pristine TiN(100), tricarbonyl(2,3-dimethylbutadiene)ruthenium adsorbed on a full inhibitor layer of acetic acid (bound by AcOH → C2H3O2* + ½ H2; 5.6 per nm²), less one molecule per cell,, in-plane cell area 1.78 nm² by r²SCAN+rVV10 => nearest-neighbor distance from the molecule's O to surface Ti 2.27 angstrom, Ru height of the precursor above the pristine layer's top heavy atom 1.0 angstrom, net molecular charge in the adsorbed state (Bader partitioning) -0.04 e